When a polar o-phase (Pca21) ZrO2 (001) film with 6 layers of metal ions and vacuum on both sides (polar axis along c, under +1.5% biaxial strain, 1 OH⁻ adsorbed on the positive surface and 1 H⁺ on the negative surface per 27 Å² cell) is calculated with one-shot HSE06 on r2SCAN+rVV10 orbitals and geometries (remark: not checked against measurements; sensitive to the arrangement of H; the k-mesh can miss a band edge), the electron affinity (from the bulk band edge, polarization's positive face) is 1.94 eV and the electron affinity (from the bulk band edge, polarization's negative face) is 1.73 eV. We ran r2SCAN+rVV10 on an isolated TiO2(101) slab of 4 cation layers cleaved from bulk anatase (I41/amd) (2×1 cell, with 1 × (O replaced by 2 F) on each face per 39 Å² cell) (remark: not checked against measurements; the k-mesh can miss a band edge) and found that its electron affinity (from the bulk band edge, mean of both faces) is 6.24 eV. When a free-standing (001) film of 6 cation layers cut from monoclinic (P21/c) HfO2 (with 2 × (O added as a peroxide) on each face per 26 Å² cell) is calculated with one-shot HSE06 on r2SCAN+rVV10 orbitals and geometries (remark: not checked against measurements; the k-mesh can miss a band edge), the electron affinity (from the bulk band edge, mean of both faces) is 3.88 eV. When a free-standing (001) film of 6 cation layers cut from monoclinic (P21/c) Hf0.5Zr0.5O2 (Hf and Zr in alternate planes, with 1 × (3 O replaced by 2 N) on each face per 27 Å² cell) is calculated with r2SCAN+rVV10 (remark: not checked against measurements; the k-mesh can miss a band edge), the electron affinity (from the bulk band edge, face with the higher vacuum level) is 3.71 eV and the electron affinity (from the bulk band edge, face with the lower vacuum level) is 3.63 eV. We ran HSE06 on r2SCAN+rVV10 geometries on an unsupported 8-cation-layer slab model of the (110) surface of cubic fluorite CeO2 (Fm-3m) (with 2 NH in place of 2 O per face in a 42 Å² surface unit cell) (remark: not checked against measurements; sensitive to the arrangement of H; the k-mesh can miss a band edge) and found that its electron affinity (from the bulk band edge, mean of both faces) is 2.71 eV.